PBEsol run on BCGa2Hf4 (R3m), superlattice period 1 + 1 finished: energy of formation = -0.60 eV/atom
r2SCAN run on ordered Sr0.5Ca0.5MoO4 (P-1), superlattice period 2 + 2 finished: mean electron mass = 2.68 m_e
HSE06 run on At2Sn, nanosheet, two monolayers in the same orientation, astatine above astatine finished: electron affinity = 3.73 eV
HSE06 run on As2CCsK (Cm), superlattice period 1 + 1 finished: mean distance from K to its nearest neighbour = 3.057 Å, mean distance from Cs to its nearest neighbour = 3.349 Å
GFN1-xTB (tight binding) run on Bi4TeSeS (R3m), 1 + 1 superlattice finished: highest zone-centre vibration of the computed cell = 279.0 cm⁻¹
PET-OMAD-S (machine-learned potential) run on CuRhZr4 (Cmmm) finished: energy of formation = -0.35 eV/atom
PET-OMat-S (machine-learned potential) run on Fe2ZnSi (P4/mmm) finished: energy of formation = -0.18 eV/atom
r2SCAN run on BCrMo (P4/nbm), superlattice period 2 + 2 finished: density = 8.193 g/cm³, mean distance to the nearest neighbour = 2.187 Å, lattice constant a = 5.327 Å, lattice constant c = 9.071 Å, mean distance from Mo to its 15 nearest neighbours = 2.700 Å, mean distance from Cr to its 15 nearest neighbours = 2.585 Å